Calculated properties

A Ga atom (bonded to 5 O; 3.57 Å from the defect) at interstitial H (charge -1; as a hydroxyl; nearest metals Ga at 2.5 Å, In at 2.6 Å, Ga at 2.7 Å, Ga at 3.0 Å and Ga at 3.1 Å) in a-In-Ga-O (cation ratio In:Ga = 1:5) was studied in r2SCAN (remark: such values missed their lab check; a learned potential made the glass; metals trap two of the electrons, and in HSE06 such forms are almost never as stable as charge +1), where its gallium-71 quadrupolar coupling C_Q equals -17.6 MHz and its electric-field-gradient (EFG) asymmetry η equals 0.33.
A Ga atom (bonded to 4 O at 1.82 to 1.88 Å) in a-InGaZnO4 (defect-free, quenched sample 2) was studied in r²SCAN with semicore states (remark: such values missed their lab check; a learned potential made the glass), where its gallium-71 quadrupolar coupling C_Q equals 17.6 MHz.
A Ga atom (bonded to 4 O; 3.25 Å from the defect) at interstitial H (charge +1; as a hydroxyl; nearest metals Ga at 2.4 Å, Zn at 2.5 Å, Zn at 2.6 Å, Zn at 3.1 Å and Ga at 3.2 Å) in amorphous In-Ga-Zn oxide (In:Ga:Zn = 5:1:3) was studied in LAK on r²SCAN geometries (remark: such values missed their lab check; a learned potential made the glass; includes a lasting rearrangement of the glass), where its gallium-71 quadrupolar coupling C_Q equals -12.7 MHz.
Within r2SCAN, a Ga atom (bonded to 4 O at 1.82 to 1.87 Å) (the highest in coupling of 3 such) in a-In-Ga-O (cation ratio In:Ga = 1:1) (defect-free, quenched sample 4) (remark: such values missed their lab check; a learned potential made the glass) is found to have a gallium-71 quadrupolar coupling C_Q of 18.4 MHz and an electric-field-gradient (EFG) asymmetry η of 0.47.
Within HSE06 on r²SCAN geometries, a Ga atom (bonded to 4 O; 3.93 Å from the defect) at an O vacancy holding one H (charge +1; as H on metal; the missing O was bonded to 2 In and 1 Ga; nearest metals Ga at 1.6 Å, In at 2.2 Å, In at 2.6 Å, In at 3.2 Å and In at 3.6 Å) in In-Ga-Zn oxide (amorphous, 3:1:1 metal atomic ratio) (remark: such values missed their lab check; a learned potential made the glass) is found to have a gallium-71 quadrupolar coupling C_Q of -18.7 MHz.
A Ga atom (bonded to 5 O at 1.87 to 2.11 Å) in In-Ga-Zn oxide (amorphous, 1:4:1 metal atomic ratio) (defect-free, quenched sample 2) was studied in LAK on r²SCAN geometries (remark: such values missed their lab check; a learned potential made the glass), where its gallium-71 quadrupolar coupling C_Q equals -14.5 MHz.
Within r²SCAN with semicore states, a Ga atom (bonded to 4 O at 1.79 to 1.86 Å) in amorphous In-Ga-Zn oxide (In:Ga:Zn = 1:2:1) (defect-free, quenched sample 4) (remark: such values missed their lab check; a learned potential made the glass) is found to have a gallium-71 quadrupolar coupling C_Q of 16.9 MHz.
Within r2SCAN, a Ga atom (bonded to 5 O; to 6 O without the defect; 2.29 Å from the defect) at an O vacancy (charge 0; the missing O was bonded to 4 Ga; nearest metals Ga at 1.5 Å, Ga at 1.8 Å, Ga at 2.3 Å, Ga at 2.3 Å and Ga at 3.4 Å) in a-Ga2O3 (remark: such values missed their lab check; a learned potential made the glass) is found to have a gallium-71 quadrupolar coupling C_Q of -16.2 MHz and an electric-field-gradient (EFG) asymmetry η of 0.24.
Within HSE06 on r²SCAN geometries, a Ga atom (bonded to 5 O; to 6 O without the defect; 2.25 Å from the defect) at an O vacancy (charge +2; the missing O was bonded to 4 Ga; nearest metals Ga at 2.1 Å, Ga at 2.1 Å, Ga at 2.1 Å, Ga at 2.2 Å and Ga at 3.3 Å) in a-In-Ga-O (cation ratio In:Ga = 1:2) (remark: such values missed their lab check; a learned potential made the glass) is found to have a gallium-71 quadrupolar coupling C_Q of -12.5 MHz.
A Ga atom (bonded to 4 O at 1.82 to 1.90 Å) in In-Ga-Zn oxide (amorphous, 4:2:3 metal atomic ratio) (defect-free, quenched sample 4) was studied in r2SCAN (remark: such values missed their lab check; a learned potential made the glass), where its gallium-71 quadrupolar coupling C_Q equals 17.2 MHz and its electric-field-gradient (EFG) asymmetry η equals 0.78.
A Ga atom (bonded to 5 O; to 4 O without the defect; 3.33 Å from the defect) at an O vacancy holding one H (charge +1; as H on metal; the missing O was bonded to 4 In; nearest metals In at 2.0 Å, In at 2.3 Å, In at 2.4 Å, In at 2.4 Å and In at 3.4 Å) in In-Ga-Zn oxide (amorphous, 3:1:2 metal atomic ratio) was studied in LAK on r²SCAN geometries (remark: such values missed their lab check; a learned potential made the glass; the structure isn't a minimum in HSE06; includes a lasting rearrangement of the glass; the sign means little, as η is near 1), where its gallium-71 quadrupolar coupling C_Q equals 22.9 MHz.
A Ga atom (neighbours O at 1.87, 1.88 and 1.91 Å; H at 1.52 Å; nearest metal Ga at 3.01 Å; 1.52 Å from the defect) at interstitial H (charge -1; as H on metal; nearest metals Ga at 1.5 Å, Zn at 2.2 Å, Zn at 2.3 Å, Zn at 2.9 Å and Zn at 3.4 Å) in a-Ga-Zn-O (cation ratio Ga:Zn = 1:2) was studied in LAK on r²SCAN geometries (remark: such values missed their lab check; a learned potential made the glass; usually not the lowest form at this charge), where its gallium-71 quadrupolar coupling C_Q equals -29.4 MHz and its electric-field-gradient (EFG) asymmetry η equals 0.50.
Within r²SCAN with semicore states, a Ga atom (bonded to 4 O at 1.81 to 1.88 Å) (the higher in coupling of 2 such) in a-In-Ga-O (cation ratio In:Ga = 2:1) (defect-free, quenched sample 2) (remark: such values missed their lab check; a learned potential made the glass) is found to have a gallium-71 quadrupolar coupling C_Q of 33.1 MHz.
A Ga atom (with a share of the trapped electrons; neighbours O at 1.83, 1.85 and 1.92 Å; nearest metal Zn at 2.51 Å; 1.6 Å from the defect) at an O vacancy holding one H (charge -1; as H on metal; the missing O was bonded to 2 Ga and 2 Zn; nearest metals Ga at 1.5 Å, Ga at 1.6 Å, Zn at 1.9 Å, Zn at 2.4 Å and Zn at 2.9 Å) in a-Ga-Zn-O (cation ratio Ga:Zn = 1:1) was studied in HSE06 on r²SCAN geometries (remark: such values missed their lab check; a learned potential made the glass; metals trap two of the electrons, and in HSE06 such forms are almost never as stable as charge +1), where its gallium-71 quadrupolar coupling C_Q equals 19.5 MHz and its electric-field-gradient (EFG) asymmetry η equals 0.49.
A Ga atom (bonded to 4 O; 3.51 Å from the defect) at interstitial H (charge -1; as H on metal; nearest metals Zn at 1.7 Å, Zn at 1.9 Å, In at 2.2 Å, Zn at 2.7 Å and Ga at 3.5 Å) in In-Ga-Zn oxide (amorphous, 1:1:2 metal atomic ratio) was studied in HSE06 on r²SCAN geometries (remark: such values missed their lab check; a learned potential made the glass; usually not the lowest form at this charge), where its gallium-71 quadrupolar coupling C_Q equals 17.1 MHz.
Within HSE06 on r²SCAN geometries, a Ga atom (bonded to 5 O; 2.86 Å from the defect) at interstitial H (charge -1; as H on metal; nearest metals Zn at 1.6 Å, Ga at 2.2 Å, Zn at 2.7 Å, Ga at 2.9 Å and In at 3.0 Å) in In-Ga-Zn oxide (amorphous, 1:3:2 metal atomic ratio) (remark: such values missed their lab check; a learned potential made the glass; usually not the lowest form at this charge) is found to have a gallium-71 quadrupolar coupling C_Q of -12.4 MHz.
A Ga atom (bonded to 4 O at 1.81 to 1.90 Å) (the lower in coupling of 2 such) in a-In-Ga-O (cation ratio In:Ga = 3:1) (defect-free, quenched sample 2) was studied in r²SCAN with semicore states (remark: such values missed their lab check; a learned potential made the glass), where its gallium-71 quadrupolar coupling C_Q equals -12.2 MHz.
A Ga atom (bonded to 4 O at 1.78 to 1.90 Å) in In-Ga-Zn oxide (amorphous, 2:1:2 metal atomic ratio) (defect-free, quenched sample 2) was studied in LAK on r²SCAN geometries (remark: such values missed their lab check; a learned potential made the glass), where its gallium-71 quadrupolar coupling C_Q equals -23.5 MHz.